Compound & System & Theory & Remark & log10 of the net rate per site in s⁻¹ at 250 °C, ignoring competing reactions & log10 of the net rate per site in s⁻¹ at 400 °C, ignoring competing reactions & log10 of the net rate per site in s⁻¹ at 550 °C, ignoring competing reactions \\
\hline
amorphous SiO2 with 4.1 OH per nm² & reaction O-H* + MoO2Cl2 → O-MoO2Cl* + HCl at a full inhibitor layer of HCOOH (bound by HCOOH + OH* → CHO2* + H2O; 4.1 per nm²), less one molecule per cell,, 1.45 nm² cell, gas at 10 Pa & transition-state theory on r²SCAN+rVV10 & not checked against measurements; one patch of a glass that a learned potential made; the slab has a lower form; with estimated vibrations & -2.4 & -2.1 & -1.8 \\